Calculated properties

formula; space group; system; functional; result
W2MoVO8; Cmmm; (010) surface, 6.8 Å film; DFT (PBEsol); "density of states N(E) averaged over approximately E_F ± 0.2 eV 0.421 states/eV per atom; spin polarization around the Fermi energy -10.01 %; max. atomic spin moment m_s 0.741 Bohr magnetons"
Cl6 Cs1 Ta1 Tl1; P3m1, no. 156; -; r2SCAN meta-GGA; B_0 13 GPa